DFT results

crystal; case; theory; remark; result
interstitial Ni in a-SiCN:H with 21 at.% H; charge +1, mean over cells' lowest sites; DFT-r2SCAN; "the glass is a bond-switching model; the guest binds to a flaw of the glass in some cells"; "QB(Ni) 0.41 e; net magnetic moment (spin) 1 Bohr magnetons"
an extra Ni atom in amorphous Hf2Si2O5N2; charge +1, mean over cells' lowest sites; DFT-r2SCAN; a learned potential made the glass; "QB(Ni) 0.72 e; net magnetic moment (spin) 1 Bohr magnetons"
bare NiSi(010), in the setting Pnma, whose b is the shortest axis; "surface Ni atom (bonded to 5 Si, and to Zn of the adsorbate; 0.1 Å below the adsorbate-free surface's top heavy atom) beside intact adsorbed ZnEt2, coverage 0.44 per nm²"; r²SCAN on r²SCAN+rVV10 geometries; "the thin slab distorts; the surface is metastable, as it has a lower form; at best metastable, as a reacted form is lower"; "ground-state q_Bader(Ni) -0.34 e; Bader charge of Ni with the core hole (hole charge included) 0.02 e"
interstitially incorporated Ni in H-containing amorphous SiOCN (11% H); charge 0, mean over cells' lowest sites; DFT-r2SCAN; the glass is a bond-switching model; "QB(Ni) -0.02 e; net magnetic moment (spin) 0.0 Bohr magnetons"